DFT results

formula	symmetry	case	method	result
CaNi3	R-3m	(0001) surface, ending in Ni over Ca and, on the other side, ending in Ca over 3 Ni	r2SCAN	mean surface energy 1.26 J/m²; mean tensile surface stress averaged over directions 2.4 N/m
Si	-	substitutional zinc complexed with iron at an interstitial site	HSE06	binding energy (positive if they attract) (Zn_Si(-1) + Fe_i(+1) → Zn_Si–Fe_i(0)) 1.44 eV; binding energy (positive if they attract) (Zn_Si(-2) + Fe_i(+1) → Zn_Si–Fe_i(-1)) 1.30 eV